Within PBE+D4, AlSb (F-43m) is found to have an E − E_WZ of -6.81 meV per atom.
Within WC, layered hexagonal aluminum nitride is found to have an E − E_WZ of 96.28 meV per atom.
rock-salt ZnO (Fm-3m) was studied in LDA (VWN) (remark: doubtful: it includes the strain energy of another functional's geometry), where its E − E_WZ equals 106.6 meV per atom.
Within PBE, InN (F-43m) is found to have an E − E_WZ of 9.80 meV per atom.
cadmium sulphide (P-6m2) was studied in LDA (remark: doubtful: it includes the strain energy of another functional's geometry), where its E − E_WZ equals 297.0 meV per atom.
Within PET-OMAD-S (machine-learned potential), gallium(III) nitride (P63/mmc) (started as NiAs type) is found to have an E − E_WZ of 569.8 meV per atom.
nantokite (cuprous chloride) (started as zinc blende) was studied in PET-MAD-S 1.6 (machine-learned potential), where its E − E_WZ equals 2.86 meV per atom.
Within LDA, BeO (Fm-3m) (remark: doubtful: it includes the strain energy of another functional's geometry) is found to have an E − E_WZ of 436.2 meV per atom.
rock-salt AlP (Fm-3m) was studied in GFN1-xTB (tight binding), where its E − E_WZ equals 179.1 meV per atom.
BN (F-43m) was studied in r2SCAN (remark: doubtful: it includes the strain energy of another functional's geometry), where its E − E_WZ equals -19.13 meV per atom.
6H-zinc sulphide (started as P63mc (form 1)) was studied in r2SCAN, where its E − E_WZ equals -1.81 meV per atom.
Within LDA (VWN), delta′-niobium mononitride (remark: doubtful: it includes the strain energy of another functional's geometry) is found to have an E − E_WZ of -467.8 meV per atom.
Within PBE, sodalite-type magnesia is found to have an E − E_WZ of 63.16 meV per atom.
magnesium telluride (Fm-3m) was studied in WC (remark: doubtful: it includes the strain energy of another functional's geometry), where its E − E_WZ equals -7.65 meV per atom.
6H-silicon carbide (P63mc) (started as P63mc) was studied in r2SCAN (remark: doubtful: it includes the strain energy of another functional's geometry), where its E − E_WZ equals -3.97 meV per atom.